First-principles data

r²SCAN with semicore states run on amorphous phase of In-Ga-Zn-O with 2:1:1 cation stoichiometry, Ga atom (bonded to 4 O at 1.86 to 1.92 Å), defect-free, quenched sample 8 (remark: such values missed their lab check; a learned potential made the glass) finished: C_Q (e²qQ/h) of ⁷¹Ga = 16.1 MHz
HSE06 on r²SCAN geometries run on amorphous phase of In-Ga-Zn-O with 2:1:3 cation stoichiometry, Ga atom (bonded to 4 O; 3.50 Å from the defect) at an O vacancy holding one H (charge -1; as H on metal; the missing O was bonded to 1 Ga and 3 Zn; nearest metals Ga at 1.8 Å, Zn at 1.9 Å, Zn at 2.5 Å, Zn at 2.9 Å and Zn at 3.3 Å) (remark: such values missed their lab check; a learned potential made the glass; it may ionize in a larger cell; metals trap two of the electrons, and in HSE06 such forms are almost never as stable as charge +1; the sign means little, as η is near 1) finished: C_Q (e²qQ/h) of ⁷¹Ga = -6.1 MHz
HSE06 on r²SCAN geometries run on amorphous indium gallium oxide with an atomic In:Ga ratio of 1:1, Ga atom (bonded to 5 O; 3.27 Å from the defect) at an O vacancy (charge +2; the missing O was bonded to 3 In and 1 Ga; nearest metals In at 2.0 Å, In at 2.1 Å, Ga at 2.3 Å, In at 2.5 Å and Ga at 3.3 Å) (remark: such values missed their lab check; a learned potential made the glass) finished: C_Q (e²qQ/h) of ⁷¹Ga = -12.9 MHz
LAK on r²SCAN geometries run on amorphous gallium zinc oxide with an atomic Ga:Zn ratio of 2:1, Ga atom (bonded to 5 O; to 4 O without the defect; 3.39 Å from the defect) at an O vacancy (charge +2; the missing O was bonded to 2 Ga and 1 Zn; nearest metals Zn at 2.2 Å, Ga at 2.9 Å, Ga at 3.4 Å, Ga at 3.4 Å and Zn at 3.4 Å) (remark: such values missed their lab check; a learned potential made the glass; includes a lasting rearrangement of the glass) finished: C_Q (e²qQ/h) of ⁷¹Ga = 28.0 MHz
LAK on r²SCAN geometries run on amorphous phase of In-Ga-Zn-O with 1:3:6 cation stoichiometry, Ga atom (bonded to 4 O; 3.58 Å from the defect) at interstitial H (charge +1; as a hydroxyl; nearest metals Zn at 2.4 Å, Zn at 2.4 Å, Zn at 2.6 Å, Ga at 2.8 Å and Zn at 2.8 Å) (remark: such values missed their lab check; a learned potential made the glass; includes a lasting rearrangement of the glass) finished: C_Q (e²qQ/h) of ⁷¹Ga = 27.3 MHz
LAK on r²SCAN geometries run on amorphous indium gallium oxide with an atomic In:Ga ratio of 2:1, Ga atom (bonded to 5 O; 2.82 Å from the defect) at an O vacancy holding one H (charge +1; as H on metal; the missing O was bonded to 1 In and 2 Ga; nearest metals In at 1.6 Å, Ga at 1.9 Å, Ga at 3.2 Å, In at 3.2 Å and Ga at 3.3 Å) (remark: such values missed their lab check; a learned potential made the glass; includes a lasting rearrangement of the glass) finished: C_Q (e²qQ/h) of ⁷¹Ga = 16.5 MHz
LAK on r²SCAN geometries run on amorphous gallium zinc oxide with an atomic Ga:Zn ratio of 5:1, Ga atom (bonded to 4 O; 3.38 Å from the defect) at an O vacancy holding one H (charge +1; as H on metal; the missing O was bonded to 3 Ga; nearest metals Ga at 1.9 Å, Ga at 2.0 Å, Ga at 2.3 Å, Ga at 3.4 Å and Ga at 3.4 Å) (remark: such values missed their lab check; a learned potential made the glass) finished: C_Q (e²qQ/h) of ⁷¹Ga = 16.3 MHz
LAK on r²SCAN geometries run on amorphous phase of In-Ga-Zn-O with 1:4:1 cation stoichiometry, Ga atom (bonded to 5 O at 1.91 to 1.99 Å), defect-free, quenched sample 7 (remark: such values missed their lab check; a learned potential made the glass) finished: C_Q (e²qQ/h) of ⁷¹Ga = 16.8 MHz